in-plane Hf diffusion at the Rh(111)/TiN(111) coincidence interface (Ti-terminated TiN), 16:13 supercell match, relative rotation 13.9°, with the strain (-0.4% and -0.4%) applied to TiN
functional: RPBE
remark: the same calculation in r2SCAN missed its lab check; an idealized interface
relative energy of substitutional Hf, referenced to the most stable Hf state there: 0.00 eV